Calculated properties

Q: What does r2SCAN+rVV10 give for layered hexagonal phase of AlN containing beryllium at 25% and tin at 25% of the cation sites, constrained to stay flat (zero external stress, random alloy modelled by one Al24Be12Sn12N48 SQS)?
A: The mean Bader charge of Al is 2.51 e, the mean Bader charge of Be is 1.74 e, the mean Bader charge of Sn is 2.11 e and the mean Bader charge of N is -2.22 e.

Q: What does r2SCAN+rVV10 give for rock-salt AlN co-doped with 25 at.% Be and 25 at.% Ti (cation basis) (zero external stress, random alloy modelled by one Al24Be12Ti12N48 SQS)?
A: The mean Bader charge of Al is 2.54 e, the mean Bader charge of Ti is 2.09 e, the mean Bader charge of Be is 1.74 e and the mean Bader charge of N is -2.23 e.

Q: What does r2SCAN+rVV10 give for layered hexagonal phase of AlN containing magnesium at 8.33% and silicon at 8.33% of the cation sites, constrained to stay flat (wz (0001) in-plane lattice, ε∥ = -2%, 1 SQS, Al40Mg4Si4N48)?
A: The mean Bader charge of Al is 2.52 e, the mean Bader charge of Mg is 1.69 e, the mean Bader charge of Si is 3.19 e and the mean Bader charge of N is -2.51 e.

Q: What does r2SCAN+rVV10 give for Al0.75Sc0.25N:Si,C (rock salt, Si cation fraction 2.08%, C anion fraction 2.08%) (zero external stress, random alloy modelled by one Al35Sc12SiCN47 SQS)?
A: The mean Bader charge of Al is 2.53 e, the mean Bader charge of Sc is 1.89 e, the mean Bader charge of Si is 2.98 e, the mean Bader charge of N is -2.37 e and the mean Bader charge of C is -2.77 e.

Task: estimate the r2SCAN+rVV10 result for HfO2 in the antipolar Pbca structure, dual-substituted on the cation sublattice with 6.25% Al and 6.25% Ta (polar-phase (001) in-plane lattice, ε∥ = -2%, this phase in its lowest-energy epitaxial orientation, single quasirandom Hf28Al2Ta2O64 supercell).
Answer: mean Bader charge of Al 2.60 e, mean Bader charge of Hf 2.73 e, mean Bader charge of Ta 3.04 e and mean Bader charge of O -1.37 e

Task: estimate the r2SCAN+rVV10 result for polar o-ZrO2 with 12.5% of the cations replaced by Al and 3.12% of the O sites left vacant as compensation (polar-phase (001) in-plane lattice, ε∥ = +2%, this phase in its lowest-energy epitaxial orientation, single quasirandom Zr28Al4O62 supercell) (remark: the best-oriented polar phase is strongly distorted).
Answer: mean Bader charge of Al 2.59 e, mean Bader charge of Zr 2.68 e and mean Bader charge of O -1.38 e

Task: estimate the r2SCAN+rVV10 result for sphalerite-type Al0.67Sc0.33N with 4.17% Zn occupancy of the cation sites and 4.17% O occupancy of the anion sites (zero external stress, random alloy modelled by one Al30Sc16Zn2N46O2 SQS).
Answer: mean Bader charge of Al 2.48 e, mean Bader charge of Sc 1.87 e, mean Bader charge of Zn 1.05 e, mean Bader charge of N -2.25 e and mean Bader charge of O -1.51 e